Calculated properties

Formula & System & Method & Remark & Result \\
\hline
amorphous In-Ga-Zn oxide (In:Ga:Zn = 1:4:1) & O atom (bonded to 3 Ga and 1 Zn; to 2 Ga and 1 Zn without the defect; 3.43 Å from the defect) at interstitial H (charge -1; as a hydroxyl; nearest metals Ga at 2.4 Å, Ga at 2.5 Å, Ga at 2.6 Å, Ga at 3.0 Å and In at 3.1 Å) & DFT-r2SCAN & such values missed their lab check; a learned potential made the glass; metals trap two of the electrons, and in HSE06 such forms are almost never as stable as charge +1 & C_Q(¹⁷O) -2.32 MHz; asymmetry parameter of the nuclear quadrupole interaction 0.28 \\
amorphous Ga-Zn oxide (Ga:Zn = 1:1) & O atom (bonded to 2 Ga and 1 Zn; to 2 Ga and 2 Zn without the defect; 3.78 Å from the defect) at an O vacancy (charge +2; the missing O was bonded to 2 Ga and 1 Zn; nearest metals Ga at 1.6 Å, Ga at 2.0 Å, Zn at 2.0 Å, Zn at 3.0 Å and Zn at 3.4 Å) & DFT-r2SCAN & such values missed their lab check; a learned potential made the glass; includes a lasting rearrangement of the glass & C_Q(¹⁷O) 4.76 MHz; asymmetry parameter of the nuclear quadrupole interaction 0.59 \\
amorphous 2:1:3 indium-gallium-zinc oxide & O atom (bonded to 2 Ga and 1 Zn at 1.83 to 1.89 Å), defect-free, quenched sample 6 & HSE06 on r2SCAN geometries & such values missed their lab check; a learned potential made the glass & C_Q(¹⁷O) 5.36 MHz \\
amorphous Ga-Zn-O with Ga:Zn = 1:5 & O atom (bonded to 4 Zn; 3.79 Å from the defect) at an O vacancy (charge +2; the missing O was bonded to 4 Zn; nearest metals Zn at 2.3 Å, Zn at 2.4 Å, Zn at 2.6 Å, Zn at 3.3 Å and Zn at 3.4 Å) & DFT-r2SCAN & such values missed their lab check; a learned potential made the glass; the sign means little, as η is near 1 & C_Q(¹⁷O) 1.04 MHz; asymmetry parameter of the nuclear quadrupole interaction 0.95 \\